Computed values

Calculations on the band of the Hf-N stretch of N bonded to two C and Hf (mixed with the skeletal bend at N bonded to two C and Hf; one mode per cell) at the reacting site after the step O-H* + O-Hf(C5H5)(NMe2)2* → (O)2Hf(C5H5)(NMe2)* + HNMe2 (earlier: HfCp(NMe2)3 binds at O-H and loses NMe2 as HNMe2) on amorphous SiO2 surface model (OH coverage = 4.1 nm⁻²) (lateral cell size 1.5 nm²) with DFT-PBEsol (remark: one small patch, and a learned potential made the glass; the product may have lower forms) yield a mean length of the bonds involved in the stretch of 2.081 Å. With DFT-PBEsol, we obtain for the band of the Si-H stretch of SiH bonded to three Si (2 modes per cell) at the reacting site after the step Cl* + H* → HCl(g) (with one atom from each of two neighbouring top atoms that aren't dimerised (SiH-Cl and SiH-H); each site atom also has an outer H) on otherwise H-terminated Si(001)-2×1 (lateral cell size 2.4 nm²) (remark: the product may have lower forms) a mean length of the bonds involved in the stretch of 1.506 Å. With rev-vdW-DF2, we obtain for the band of the antisymmetric N-C stretch of CH3 bonded to N (mixed with the bend of OH bonded to two Al; rock of CH3 bonded to N; one mode per cell) at the reacting site after the step O-H* + SiMe2(NMe2)2 → O-SiMe2(NMe2)* + HNMe2 on hydroxyl-terminated α-Al2O3(0001) (15.3 μ-OH/nm²) (lateral cell size 1.4 nm²) (remark: the product may have lower forms) a mean length of the bonds involved in the stretch of 1.461 Å. Calculations on the band of the symmetric C-H stretch of CH2 bonded to C and Si (one mode per cell) at the reacting site after the step N-H* + Si(nPr)Cl3 → N-Si(nPr)Cl2* + HCl on β-Si3N4(0001) with 6.0 NH2/nm² and 6.0 NH/nm² (lateral cell size 1.5 nm²) with rev-vdW-DF2 (remark: the product may have lower forms) yield a mean length of the bonds involved in the stretch of 1.108 Å. Calculations on the band of the Al-N stretch of N bonded to Al and two C (mixed with the motion of the slab's own bonds; one mode per cell) at the reacting site after the step SiMe3(NMe2) → SiMe3* + NMe2* on bare AlN(10-10) (0.9 nm² cell) with rev-vdW-DF2 (remark: the product may have lower forms) yield a mean length of the bonds involved in the stretch of 1.840 Å. With r2SCAN+rVV10, we obtain for the band of the antisymmetric Si-Cl stretch of Cl bonded to Si (one mode per cell) at the reacting site after the step SiH2Cl2(g) → SiHCl2* + H* (at the two atoms of one dimer (bare Si and bare Si)) on clean Si0.5Ge0.5(001)-2×1 (lateral cell size 2.5 nm²) (remark: the product may have lower forms) a mean length of the bonds involved in the stretch of 2.054 Å and an axial component of the bond's Cartesian interatomic force constant of 14.5 eV/Å². With DFT-PBEsol, we obtain for the band of the antisymmetric Si-C stretch of CH3 bonded to Si (mixed with the rock of CH3 bonded to Si; one mode per cell) at the reacting site after the step O-H* + SiMe3(NMe2) → O-SiMe3* + HNMe2 on hydroxylated MgO(111), with 13.1 bridging OH per nm² (lateral cell size 0.9 nm²) (remark: the product may have lower forms) a mean length of the bonds involved in the stretch of 1.895 Å. With r2SCAN+rVV10, we obtain for the band of the Ge-O stretch of O bonded to Ge and Hf (mixed with the Hf-O stretch of O bonded to Ge and Hf; one mode per cell) at the reacting site after the step O-H* + HfCl4 → O-HfCl3* + HCl on dimerized Ge(100)-(2×1) slab with one Ge–OH and one Ge–H bond per dimer (all Ge–OH on the same side of the row) (lateral cell size 1.3 nm²) (remark: the product may have lower forms) a mean length of the bonds involved in the stretch of 1.804 Å, an axial component of the bond's Cartesian interatomic force constant of 16.2 eV/Å² and a share of the assigned vibration in the band of 41 %. With rev-vdW-DF2, we obtain for the band of the antisymmetric N-H stretch of NH2 bonded to two Hf (4 modes per cell) on aminated monoclinic HfO2(001), with 3.8 bridging NH2 and 3.8 bridging OH per nm² (lateral cell size 1.1 nm²) a mean length of the bonds involved in the stretch of 1.023 Å. With rev-vdW-DF2, we obtain for the band of the Si-H stretch of SiH bonded to Ge and two Si (one mode per cell) at the reacting site after the step Si2H6(g) → Si2H5* + H* (at the two atoms of one dimer (bare Si and bare Si)) on clean Si0.75Ge0.25(001)-2×1 (lateral cell size 2.4 nm²) (remark: the product may have lower forms) a mean length of the bonds involved in the stretch of 1.507 Å.